With r²SCAN, we obtain for a neutral O monovacancy in LuYO3 in P63/mmc a total magnetic moment change ΔM upon vacancy formation of 0.00 μB.
With r²SCAN+U, we obtain for a neutral W vacancy in double perovskite Ba2MnWO6 in Fm-3m a total magnetic moment change ΔM upon vacancy formation of 0.00 μB.
With r²SCAN+U, we obtain for a neutral Zn monovacancy in Li2Zn2Mo3O12 in P-1 a total magnetic moment change ΔM upon vacancy formation of 0.00 μB.
Calculations on a neutral O monovacancy in natisite-type Na2TiGeO5 with r²SCAN yield a total magnetic moment change ΔM upon vacancy formation of 0.00 μB.
With r²SCAN+rVV10, we obtain for a neutral Se vacancy in CsBi4Se7 in C2/m a total magnetic moment change ΔM upon vacancy formation of 0.00 μB.
With r²SCAN, we obtain for a neutral O monovacancy in LuPa2O6 in Immm a total magnetic moment change ΔM upon vacancy formation of -0.03 μB.
Calculations on a neutral Te vacancy in tetragonal TlInTe2 in I4/mcm with r²SCAN+rVV10 yield a total magnetic moment change ΔM upon vacancy formation of 0.00 μB.
With r²SCAN+U, we obtain for a neutral O monovacancy in MnSn(BO3)2 in R-3 a total magnetic moment change ΔM upon vacancy formation of 0.00 μB.